Simulation summary

According to r2SCAN meta-GGA, SrCa₂WN₄ (space group Pmn2₁) has a bulk modulus of 84 GPa.